formula  space group  case  theory  formation energy from the elements [eV atom⁻¹]
NaCu9Ge4  I4/mcm, tetragonal  -  r2SCAN  -0.03
Ho4Ga3Ge  Pmm2, orthorhombic  -  r2SCAN  -0.83
BaCu2GeS4  P3_121, trigonal  -  r2SCAN  -0.97
GaSbO4  Cmmm, orthorhombic  -  r2SCAN+rVV10  -1.85
NaSbO2  Pbca  -  r2SCAN  -1.62
MgHg2Se3  Imm2  -  r2SCAN+rVV10  -0.62
AlTi2V2N3  P6_3/mmc, hexagonal  -  r2SCAN+rVV10  -1.48
fcc La  -  NM calculation  r2SCAN  0.01
Ca7Zr8Ge(BO3)16  R3, rhombohedral  -  PBE0  -2.99
Gd2Rh2Pb  Immm, orthorhombic  -  r2SCAN+rVV10  -0.71
CaFe2O4-type CdRh2O4  -  -  r2SCAN  -1.01
ReNi2  Immm  -  r2SCAN  0.01
Sc17NbMo3O36  P1, triclinic  -  r2SCAN  -3.46
Ag2Hf(PO4)2  P-3, trigonal  -  r2SCANh  -2.29
Sr5Ge2N6  C2/c, monoclinic  -  r2SCAN+rVV10  -0.87
Ba8Sr8ThTi15O48  Imm2, orthorhombic  -  r2SCANh  -3.44
double perovskite Ba2ZnMoO6  -  -  r2SCAN  -2.59
CeFe4Al8  I4/mmm, tetragonal  -  r2SCAN  -0.36
Heusler Ir2MnGa  -  -  r2SCAN  -0.50
Sc23Al40AsO96  C222, orthorhombic  -  r2SCAN  -3.44
LiZn2GaSe4  I-42m  -  r2SCAN+rVV10  -0.93
CuC6O4N6H4  P21/c  -  r2SCAN+rVV10  -0.36
Cs2Zn3S4  Ibam, orthorhombic  -  r2SCAN  -1.18
ZnBeGe2N4  Pc, monoclinic  -  r2SCAN  -0.51